First-principles data

When a two-dimensional structure of tantalum disulfide (bilayer, parallel stacking, S over S) is calculated with PBE+rVV10L, the DOS near EF (about ±0.2 eV) is 0.745 states/eV per atom.
We ran r2SCAN on a two-dimensional structure of HfSeTe (180°-twisted bilayer, Te-on-Te stacking) and found that its DOS near EF (about ±0.2 eV) is 0.141 states/eV per atom.